DFT results

Calculations on a single W dopant replacing a host atom 4.5 Å under the Ti(0001) surface with rev-vdW-DF2 (remark: this method missed its lab check on pure metals; magnetic, but relaxed without spin) yield a reaction energy ΔE for host + W(s) → W-substituted host + Ti(s) of 0.64 eV. Calculations on Te on Mo's site at the top of the slip by 1/2[1-11] on (110) in Mo (Im-3m) with PBEsol on r²SCAN geometries (remark: not checked against measurements; the reference site may not be converged) yield a segregation energy at the site closest to the fault plane (negative = bound) of -0.990 eV. With transition-state theory on r²SCAN+rVV10, we obtain for methoxo(methyl)bis(methylcyclopentadienyl)hafnium adsorbed on a full inhibitor layer of acetylacetone (enol) (bound by Hacac + OH* → C5H7O2* + H2O; 3.3 per nm²), less one molecule per cell, on amorphous HfO2 with 6.7 OH per nm² (1.19 nm² cell) (remark: not checked against measurements; one patch of a glass that a learned potential made; with estimated vibrations) an Arrhenius activation energy E_a,des for desorption of the intact molecule, T = 250 °C of 0.75 eV, a log10 of the prefactor of molecular desorption in s⁻¹ at 250 °C of 18.8, a 150 °C rate constant for desorption as the intact molecule, as log10(k/s⁻¹) of 9.8, a 250 °C rate constant for desorption as the intact molecule, as log10(k/s⁻¹) of 11.5 and a 350 °C rate constant for desorption as the intact molecule, as log10(k/s⁻¹) of 12.7. With ωB97X-D3(BJ), we obtain for the product complex of the gas-phase ligand exchange Ir(acac)(CO)2 + SiCl4 → IrCl(CO)2 + SiCl3OC(CH3)(CHC(CH3)(O)) (singlet; acac: acetylacetonate) an interatomic distance R(Ir-O) for the bond cleaved during the reaction of 3.47 Å, an iridium-oxygen bond order from Mayer analysis for the bond that the reaction breaks of 0.00, an interatomic distance R(Si-Cl) for the bond cleaved during the reaction of 2.53 Å, a silicon-chlorine bond order from Mayer analysis for the bond that the reaction breaks of 0.48, a r(Ir–Cl) for the bond made in the reaction of 2.36 Å and a Mayer bond index of the Ir-Cl bond that the reaction creates of 0.54. With r²SCAN+rVV10, we obtain for t-phase HfO2 (P42/nmc) doped with 3.12% Nb (cation-site basis) and 1.56% N (anion-site basis) (no applied stress, one SQS realization with cell contents Hf31NbO63N) (remark: this method missed its lab check; functionals disagree widely) an average low-frequency dielectric constant at constant strain of 78.3, a smallest eigenvalue of the static ε_r tensor at zero strain change of 17.2, an intermediate principal value of the clamped static dielectric tensor of 101.0 and a largest principal static dielectric constant at fixed strain of 116.8. Calculations on adsorbed Mg cluster of size n = 4 on Si(111) whose top Si atoms each carry one H (no reaction with the surface) with HSE06+D3(BJ)//r²SCAN+rVV10 (remark: the same calculation in r2SCAN+rVV10 missed its lab check; a larger cell may hold a lower, longer shape; rests on an intact structure that is metastable against reacting with the surface; the program warned about an electronic state) yield an energy of the heaped or upright form less the flat-lying form of -0.03 eV. With r2SCAN, we obtain for a Si dangling bond (backed by three O) with added OH near the interface of nitrided SiO2 on Si(001) (in the amorphous SiO2, 5.9 Å away from interface 1) (remark: one site in one model; shallow levels aren't counted; a lower structure may be missing) a thermodynamically stable charge state across the entire band gap of Si of 0.00 e. Calculations on a ferroelectric o-phase (Pca21) Hf0.5Zr0.5O2 (001) layer between two grounded Mo (110) contacts (8 cation planes thick, ordered alloy, bcc Mo strained to fit the film, abrupt single-domain model, polarization counted from cubic fluorite, with 1 O removed for each outermost cation at its top interface, polarized away from the top interface) with r²SCAN+rVV10 (remark: the same calculation in HSE06 missed its lab check) yield a φ_Bn at the interface where P points from the electrode into the film of 1.38 eV, a Φ_n (P pointing toward the interface) of 1.55 eV, a hole SBH at the interface on the tail side of the polarization vector of 3.23 eV and an E_F − E_V at the interface that the polarisation points towards of 3.06 eV. Calculations on an O atom (bonded to 4 In; 2.75 Å from the defect) at interstitial H (charge -1; as H on metal; nearest metals In at 1.8 Å, In at 2.3 Å, In at 2.5 Å, In at 2.5 Å and In at 3.2 Å) in amorphous In2O3 with HSE06 on r²SCAN geometries (remark: such values missed their lab check; a learned potential made the glass; usually not the lowest form at this charge) yield a C_Q (e²qQ/h) of ¹⁷O of 5.02 MHz. With r2SCAN, we obtain for Va_Al-mediated Zr_Al diffusion in 2H-AlN (path: the lowest for long-range travel, charge -2) (remark: not checked against measurements) a migration energy of 3.03 eV. With LAK + Boltzmann transport with a constant mean free path, we obtain for Pt2Al (Pnma) (r2SCAN-relaxed structure, b < a < c) (remark: the same calculation in r2SCAN missed its lab check) an apparent carrier concentration from the magnitude of the mean Hall coefficient at 295 K of 5.17 ×10²² cm⁻³ and a carrier Hall mobility normalised to a mean free path of 1 nm at 295 K of 0.772 cm2/V·s. Calculations on an In atom (with a share of the trapped electrons; neighbours O at 2.14, 2.18, 2.22, 2.23 and 2.40 Å; nearest metal Ga at 3.06 Å; 1.94 Å from the defect) at an O vacancy (charge 0; the missing O was bonded to 2 In, 1 Ga and 1 Zn; nearest metals Ga at 1.5 Å, In at 1.9 Å, Zn at 2.0 Å, In at 2.6 Å and Ga at 3.0 Å) in In-Ga-Zn oxide (amorphous, 3:1:2 metal atomic ratio) with HSE06 on r²SCAN geometries (remark: such values missed their lab check, which had only other elements; a learned potential made the glass) yield a ¹¹⁵In quadrupolar coupling constant C_Q of 160 MHz and an asymmetry parameter of the nuclear quadrupole interaction of 0.21.